Computed values

4H-SiC (space group P63mc), Si on C's site next to a vacancy of C, 4H polytype, charge +1, C1 symmetry, local vibrational mode: the highest of 2, in a phonon gap / r2SCAN meta-GGA (remark: its lab check passed, but had no case like this) / change in harmonic wavenumber when the defect's silicon-28 atom is replaced by silicon-30 -9.6 cm⁻¹
wurtzite GaN (space group P63mc), B on Ga's site next to O on N's site, charge +1, Cs symmetry, local vibrational mode: the 7th highest of 10, in a phonon gap / r2SCAN meta-GGA (remark: its lab check passed, but had no case like this) / ¹¹B→¹⁰B isotope shift of the harmonic frequency for the defect's B atom 3.8 cm⁻¹